{"formula": "Pu4SSe3", "sg": "Pm-3m", "xc": "PBEsol+SOC", "density of states within about 0.4 eV of the Fermi level [states/eV per atom]": 2.424, "largest spin moment on one atom [μB]": 4.841, "largest orbital moment on one atom, in size [μB]": 2.196, "energy of mixing from PuSe and PuS in the Fm-3m structure [meV/atom]": 23.24}
{"formula": "AuPd2Si4", "sg": "R-3m", "case": "germanium-for-silicon substitution (Ge_Si) (7-fold site), 1 out of 28", "xc": "GGA-PBEsol", "density of states within about 0.4 eV of the Fermi level [states/eV per atom]": 0.308}